First-principles data

formula; system; functional; remark; formation energy relative to monoclinic P21/c bulk and gas-phase H2O at 0 K [meV per cation]; total energy of the corresponding bulk phase relative to the bulk m-phase (P21/c) [meV per cation]
a free-standing (011) film of 8 cation layers cut from antipolar orthorhombic (Pbca) Hf0.5Zr0.5O2; indexed on a 10.0 × 5.2 × 5.1 Å cell, Hf and Zr in alternate planes, with 6 H2O taken up on each face per 73 Å² cell; LDA on r2SCAN+rVV10 geometries; not checked against measurements; -112.3; 26.8